Calculated properties

- C2 Ta1 U1 (R-3m, #166), element: C, hole: whole: r2SCAN, with a whole hole cross-section at the first peak of the C K edge with a whole hole 2.486 Mb